compound; symmetry; system; theory; remark; result
Al(C2H5)3* on Al–Ni-terminated NiAl(110) with 1.8 preadsorbed Cp groups per nm²; -; A = 1.64 nm²; rev-vdW-DF2; -; "minimum bond length from adsorbed-species aluminum to surface nickel 2.54 Å; minimum Al(ads)-Al(surf) bond distance 2.71 Å; minimum bond length from adsorbed-species carbon to surface aluminum 2.24 Å; d_max(Al-C) within the adsorbate 2.27 Å; max. C-C bond length (adsorbate) 1.54 Å"
diamond cubic Si; -; vacancy (V_Si), ground-state configuration in each charge state; HSE06; -; "relaxation volume (charge state +2, electron reservoir at the VBM) -3.4 Å^3; relaxation volume at charge +2, Fermi level at the bottom of the conduction band -9.1 Å^3; rate of change of the formation energy with equibiaxial tensile strain in (001), charge +2, Fermi level at the top of the valence band 26 meV/%; dE_f/dε (uniaxial stress ∥ [110], tensile ε > 0, q = +2, E_F = E_VBM) 12 meV/%"
silanol-terminated SiO2 (α-cristobalite, (101) face) with 4.9 single ≡Si–OH sites per nm²; -; "Br atom (in Br3Hf; bonded to Hf; accepting an H bond from O; one of 3 alike) of the adsorbed product of the step O-H* + HfBr4 → O-HfBr3* + HBr, coverage 0.61 × 10¹⁴ cm⁻²"; r2SCAN on r2SCAN+rVV10 geometries; the product may have lower forms; "Bader charge on Br in the ground state -0.59 e; q_Bader(Br) with the core hole (hole charge included) 0.11 e; Bader electron gain ΔN of the adsorbate in response to core ionization (overestimates the transferred charge) 0.15; difference between the highest and lowest initial-state Br 3d5/2 shifts of like atoms 0.43 eV"
amorphous InGaZnO4 (a-InGaZnO4); -; "O atom (neighbours Ga at 1.90 Å (which has 4 O), Zn at 2.14 Å (4 O), In at 2.18 Å (4 O), Zn at 2.22 Å (4 O); 2.51 Å from the defect) at an O vacancy (charge +2; the missing O was bonded to 1 Ga and 3 Zn; nearest metals Zn at 2.1 Å, Zn at 2.1 Å, Ga at 2.1 Å, Zn at 2.3 Å and Ga at 3.1 Å)"; HSE06 on r2SCAN geometries; "such values missed their lab check; a learned potential made the glass; the sign means little, as η is near 1"; "¹⁷O NMR quadrupolar coupling parameter C_Q 2.62 MHz; quadrupole asymmetry parameter η 0.94"
diamond-cubic Ge; Fd-3m; substitutional Mg dopant (Mg_Ge), in the q = -2 charge state; HSE06; -; diagonal element of the isotropic on-site force-constant matrix of Mg 8.5 eV/Å²
gas-phase ion-pair formation e⁻ + ZrCp2Cl → ZrCpCl⁺ + Cp⁻ + e⁻; -; -; r2SCAN-D4//ωB97X-D3(BJ); not checked against measurements; thermochemical onset at 0 K 9.01 eV
Y in place of Hf at the 180° domain wall on (100) in polar orthorhombic (Pca21) HfO2; -; with the tetragonal pattern kept and the polar layers in register, charge -1, defect at (0, 0, 0) of the non-polar parent's cell, one defect per 51 Å² of wall; PBEsol on r2SCAN+rVV10 geometries; "not checked against measurements; uncorrected for its images' field, which can attract the wall"; absolute energy difference between the two domains 0.004 eV
CH2CO adsorbed on the Ir (111) facet; -; -; detailed balance with unit sticking on RPBE//rev-vdW-DF2; the same calculation in rev-vdW-DF2 missed its lab check on binding energies; "log10(k_d/s⁻¹) for desorption at 200 °C 9.8; log10(k_d/s⁻¹) for desorption at 300 °C 11.3; log10(k_d/s⁻¹) for desorption at 400 °C 12.2"
clean Ge(001)-2×1; -; reaction Si (adatom) + Ge (top layer) → Si (top layer) + Ge (adatom) (an adatom's exchange into the top layer), 2.56 nm² cell; transition-state theory on r2SCAN+rVV10; not checked against measurements; "log10 of the rate coefficient for crossing the barrier, in s⁻¹, at 300 °C 6.7; log10 of the rate coefficient for crossing the barrier, in s⁻¹, at 400 °C 7.6; log10 of the rate coefficient for crossing the barrier, in s⁻¹, at 500 °C 8.3"
interstitially incorporated Rh in amorphous WN; -; seeded in the largest open-volume sites and relaxed, site-averaged; r²SCAN; "not checked against measurements; a learned potential made the glass; the glass settled further at some sites"; heat of solution relative to bulk Rh 0.57 eV
C; Fd-3m; H on C's site, charge -1, 2 unpaired electrons, H relaxed off the site, no free-carrier scattering, 1e20 defects/cm³; r2SCAN + T-matrix and Boltzmann transport; "this method missed its lab check on dopants that give free carriers; leaves out scattering by the defect's spin or reorientation"; "reduction in lattice thermal conductivity at room temperature 67 %; thermal resistivity increment ΔW (300 K) 0.87 m K/kW"
reaction Mo((CH3)3CN)2(N(CH3)2)2* + O* → Mo(CH3C(CH2)(CH3)N)((CH3)3CN)(N(CH3)2)2* + OH* on Mo(110) precovered with 9.1 O per nm²; -; A = 1.75 nm²; RPBE//rev-vdW-DF2; the clean surface's cell may differ in width; transition-state energy relative to that on the clean surface, both referenced to the gas phase 2.92 eV
an O vacancy near the interface of Al2O3 on GaN(0001); -; 3.6 Å into the amorphous Al2O3 from interface 1, the Ga face, (0001), of GaN against Al2O3, at a site bonded to 3 Al; HSE06; "one site in one model; a lower structure may be missing; this method missed its lab check"; "Fermi level position above the GaN VBM where the stable charge state changes between +2 and 0 2.65 eV; thermodynamic transition level (+2/0), energy below the conduction band edge of GaN 0.56 eV; thermodynamic charge-state transition energy (+2/0) measured from the valence band top of amorphous Al2O3 3.45 eV; energy from the +2/0 transition level up to the amorphous Al2O3 CBM 1.98 eV"
hydroxylated (-111) surface of monoclinic HfO2 with 2.3 terminal and 2.3 bridging OH groups per nm²; -; "Hf atom (in C13H17HfO; bonded to O and 10 C, and to O of the surface) of the adsorbed product of the step O-H* + Hf(MeCp)2Me(OMe) → O-Hf(MeCp)2(OMe)* + CH4, coverage 0.76 × 10¹⁴ cm⁻²"; r2SCAN on r2SCAN+rVV10 geometries; the product may have lower forms; "Bader charge on Hf in the ground state 2.32 e; q_Bader(Hf) with the core hole (hole charge included) 2.27 e; Bader electron gain ΔN of the adsorbate in response to core ionization (overestimates the transferred charge) 0.27"
reaction HfNBr* + H* → HfN* + HBr* on Hf/N-terminated HfN(100); -; -; harmonic transition-state theory on rev-vdW-DF2; "this method missed its lab check on barriers; the program warned about an electronic state; freeing the products takes more than this barrier; only an estimate, as no saddle converged; a reactant or product has no intact minimum"; "lg(k_f/s⁻¹) at 200 °C, site-normalised, unit coverages -19.1; lg(k_f/s⁻¹) at 300 °C, site-normalised, unit coverages -13.4; lg(k_f/s⁻¹) at 400 °C, site-normalised, unit coverages -9.4"
(10-14) MgCl2; -; reaction Mg(NH2)* + Cl* → Mg vacancy + MgCl(NH2)(g) at a top Mg atom (originally bonded to 5 Cl), cell area 1.56 nm²; RPBE//r2SCAN+rVV10; not checked against measurements; desorption energy (E_des) of the etch product 2.52 eV
a free-standing (101) film of 6 cation layers cut from rutile (P42/mnm) SnO2; -; with 3 HF taken up on each face per 27 Å² cell; PBEsol on r2SCAN+rVV10 geometries; "not checked against measurements; some molecules are loosely bound and turn easily; sensitive to the arrangement of H"; unsigned vacuum potential jump ΔV_vac between opposite faces 0.00 eV
gaseous WF2(OH); -; name: difluoro(hydroxo)tungsten; B2GP-PLYP-D3(BJ)//ωB97X-D3(BJ); "not checked against measurements; a ground state's spin is unsure; spin-contaminated"; E(neutral) − E(anion) with both at the neutral equilibrium geometry 1.02 eV
aqueous cleavage of the Si-O bond of Si(OSiH3)2(CH3)-OSiH3 (a cluster model of a low-k organosilicate) by H2O2 (keeping its O-O bond); -; 3 extra explicit H2O, [etchant] = 1 M, associative pathway; r2SCAN-D4/SMD//B3LYP-D4; "this method missed its lab check; in ωB97M-V/SMD it lies below a neighboring minimum, so is no barrier from that side"; "relative Gibbs free energy of TS1 (Si-O bond forming and 2 H transfers, 25 °C, separated reactants set to zero) 90.1 kJ mol⁻¹; Gibbs free energy of TS2 (Si–O bond cleavage with 2 H transfers) relative to the separated reactants at 25 °C 89.3 kJ mol⁻¹"
the gas-phase dissociative ionization e⁻ + aniline → C6H6N (SMILES [NH]c1ccccc1) + H⁺ + 2 e⁻; -; -; PBE0-D3(BJ)//ωB97X-D3(BJ); -; thermochemical onset at 0 K 17.42 eV
amorphous In-Ga-Zn oxide (In:Ga:Zn = 4:2:3); -; "O atom (neighbours Zn at 1.98 Å (which has 4 O), In at 2.06 Å (4 O), In at 2.18 Å (6 O), In at 2.20 Å (6 O); 3.22 Å from the defect) at an O vacancy (charge +1; the missing O was bonded to 3 In and 1 Zn; nearest metals Zn at 2.0 Å, In at 2.1 Å, In at 2.5 Å, In at 3.0 Å and Zn at 3.6 Å)"; r²SCAN; "a learned potential made the glass; it may ionize in a larger cell; this form is never the stable one in HSE06"; "N_s↑ − N_s↓ in the atom's PAW sphere 0.004 electrons; p-projected spin density integrated over the atomic PAW sphere 0.033 electrons"
P substituting for W at the coincidence interface of tetragonal WSi2(110) with Si-terminated 3C-SiC(111); -; one solute per 0.71 nm² of interface, lattice-matched at 4:9 surface cells with a 0.2° twist, mismatch strain of -1.7% and -2.5% taken up by SiC; RPBE; "the same calculation in r2SCAN missed its lab check; an idealized interface, with no sites tried inside the SiC"; Rice-Wang ΔW_sep per solute, solute retained on the cleaved WSi2 surface (< 0 embrittling) -1.43 eV
gas-phase dissociation GaMe2(OSiMe3)⁺ → GaMe2⁺ + OSiMe3; -; -; ωB97M-V//ωB97X-D3(BJ); not checked against measurements; dissociation energy at 0 K 2.02 eV
HCN adsorbed on the Ni (111) facet; -; -; detailed balance with unit sticking on optB88-vdW//rev-vdW-DF2; the same calculation in rev-vdW-DF2 missed its lab check on binding energies; "log10(k_d/s⁻¹) for desorption at 200 °C 0.7; log10(k_d/s⁻¹) for desorption at 300 °C 3.5; log10(k_d/s⁻¹) for desorption at 400 °C 5.4"